r²SCAN-D4//ωB97X-D3(BJ) predicts that the gas-phase dissociative electron attachment e⁻ + AsCl2(SMe) → AsCl(SMe) + Cl⁻ (remark: not checked against measurements) has a thermochemical threshold Eth(0 K) of -0.39 eV.